Computed values

ZrTeSe$_{4}$ in C2/m (+3% (100) biaxial strain, out-of-plane dimension fixed) was studied in evGW0@r²SCAN, where its calculated lowest direct bandgap equals 1.038 eV. LiAgGa2Se4 in I-4 was studied in HISS, where its lowest ω$_{opt}$(Γ) (< 0 if imaginary) equals 51.49 cm^-1. Within r²SCAN+D3(BJ), C$_{4}$H$_{6}$S$_{2}$ in Fdd2 is found to have a CBM effective mass of 1.15 m_0. Ru3Co4Ag in Cm was studied in DFT-PBEsol, where its average Ru-site bond length (12 nearest neighbors) equals 2.633 Å. Hf$_{3}$FeIr$_{2}$ in P4/mmm was studied in DFT-PBEsol (remark: doubtful), where its net spin moment equals 0.13 μB per atom. NiNa$_{2}$Mn$_{2}$O$_{6}$ in R3 was studied in B1WC, where its net spin moment equals 0.18 μB per atom. Au$_{2}$In$_{2}$Sn in P-3m1 was studied in WC+SOC (remark: doubtful: the k-mesh, or the interpolation on it, may be too coarse), where its near-Fermi-level density of states (DOS, window half-width ≈ 0.2 eV) equals 0.392 states/eV per atom. Within DFT-PBEsol, Ni7Pd9 in I4/mmm (remark: doubtful: a reported test of magnetic order or of stability may not show what is said of it) is found to have a net spin moment of 0.50 μB per atom. Within GFN1-xTB (tight binding), Al5NPAs3 in R3m (at 3 GPa) is found to have an average volume per atom of 19.0 Å³ per atom. Within LAK, CaIn$_{2}$Bi in P4/mmm (remark: doubtful) is found to have a Fermi velocity averaged over the Fermi surface of 7.676 10⁵ m/s. Within BEEF-vdW, MnFe$_{2}$Si in Fm-3m is found to have a Fermi velocity averaged over the Fermi surface of 1.294 10⁵ m/s, a degree of spin polarisation around E$_{F}$ of 97.98 %, a G$_{VRH}$ of 68.92 GPa, a Young's modulus E in the Hill approximation of 188.3 GPa, an elastic stiffness c11 of 251.9 GPa and an elastic stiffness c12 of 225.7 GPa. Na2WF6 in Immm was studied in r²SCAN-L, where its average volume per atom equals 11.9 Å³ per atom.